With a mean-field microkinetic model on r2SCAN+rVV10//rev-vdW-DF2 (worse than guessing on published processes), we obtain for thermal NiSi ALD on Ni/Si-terminated NiSi(111) using the pulse sequence Ni(iPr-dad)2/SiHCl3/H2 (doses: 10 Pa for 2 s then 100 Pa for 10 s then 100 Pa for 10 s, with 5 s purges, iPr-dad: 1,4-diisopropyl-1,4-diazabutadiene) (remark: this model missed its lab check; growth from the precursor alone may be false; the model has no sink for the precursor's carbon, so any that stays limits growth; some by-products' volatility is assumed; no growth of NiSi, with solid Si3N4 favoured; that may be false, as this functional puts deposition too far uphill; not yet steady) a net areal density of Ni atoms added per cycle at 100 °C of 0.00 atoms/nm² and a net areal density of Si atoms added per cycle at 100 °C of 0.0050 atoms/nm².

Calculations on thermal ALD of Ni2Si on Ni-terminated δ-Ni2Si(100) (axes b < a < c) from Ni(dmap)2, then SiH4 (doses: 10 Pa for 2 s then 100 Pa for 10 s, with 5 s purges, dmap: 1-dimethylamino-2-propoxide) with a mean-field microkinetic model on rev-vdW-DF2 (worse than guessing on published processes) (remark: this model missed its lab check; growth from the precursor alone may be false; the model has no sink for the precursor's carbon, so any that stays limits growth; saturation is unsure, as dense layers rebuild the surface; self-limited growth, off the film's composition, with solid C favoured) yield a net areal density of Ni atoms added per cycle at 400 °C of 1.2 atoms/nm² and a net areal density of Si atoms added per cycle at 400 °C of 2.5 atoms/nm².

Calculations on the three-step Ni(acac)2/SiH4/H2 thermal ALD process for NiSi2 on Si-terminated NiSi2(111) (doses: 10 Pa for 2 s then 100 Pa for 10 s then 100 Pa for 10 s, with 5 s purges, acac: acetylacetonate) with a mean-field microkinetic model on rev-vdW-DF2 (worse than guessing on published processes) (remark: this model missed its lab check; the model has no sink for the precursor's carbon, so any that stays limits growth; saturation is unsure, as dense layers rebuild the surface; no growth of NiSi2, with solid SiO2 favoured; that may be false, as this functional puts deposition too far uphill) yield a net areal density of Ni atoms added per cycle at 400 °C of 0.011 atoms/nm² and a net areal density of Si atoms added per cycle at 400 °C of 0.021 atoms/nm².